Calculations on a substitutional bromine impurity at the sulfur site in tolovkite (IrSbS) (1 out of 8) with DFT-LDA (remark: doubtful: it includes the strain energy of another functional's geometry) yield a substitution energy of 2.0 eV.
Calculations on ordered Hf₀.₇₅Zr₀.₂₅Fe in P4/mmm, no. 123 with DFT (r2SCAN) yield a formation energy of -0.1 eV per atom.
Calculations on FeNb₂O₆ in C2/m, no. 12 with DFT (r2SCAN) yield a calculated band gap of 0.7 eV. Measurements on FeNb2O6 (columbite, Pbcn) find an optical gap of 2.08 eV (Fe2+ to Nb5+ charge-transfer transition).
Calculations on Al₃PO₇ in R3m, no. 160 with hybrid DFT (HSE06) yield a lattice constant a of 7.705 Å and a lattice constant c of 6.497 Å.
With PET-OMat-S (machine-learned potential), we obtain for BaSr₃Ir₈Cu₂Sb₆ in Fmm2, no. 42 a transverse speed of sound in a polycrystal of 1.873 km/s and an elastic Debye temperature of 225.0 K.
With optB88-vdW, we obtain for A15 Ta₃Sn a density of states within about 0.4 eV of the Fermi level of 1.007 states/eV per atom.
With DFT (PBEsol), we obtain for a (001)-oriented Gd2S3-type Y₂O₃ surface in Pnma, no. 62 (t_film = 19.2 Å) a surface energy of 1.9 J/m². When Y2O3 (cubic, Ia-3) is measured, the mean surface energy is 1.66 J/m² (surface enthalpy).
With DFT (r2SCAN), we obtain for a substitutional antimony impurity at the selenium site (site 1 of 3) in a sheet of ordered HfS₀.₅Se₁.₅ (1 out of 18) a work function of 5.8 eV.
With optPBE-vdW, we obtain for neutral antisite palladium on the copper sublattice (site 1 of 4) in Sc₃PdCu₈ in P3m1, no. 156 (36 atoms per supercell, pure elements as reference) (remark: doubtful: it includes the strain energy of another functional's geometry) a formation energy of -0.7 eV.
With DFT (PBEsol), we obtain for a (010)-oriented OsBiSe surface in P2₁/c, no. 14 (t_film = 6.4 Å) an electron affinity of 4.4 eV.
Calculations on Hf2Ti4In3 in C2/m with vdW-DF-cx (remark: doubtful: it includes the strain energy of another functional's geometry) yield a formation energy of -0.1 eV per atom.
Calculations on the (010) surface of AgCuO2 in P21/c (8.2 Å film) with DFT (r2SCAN) yield a work function of 5.8 eV.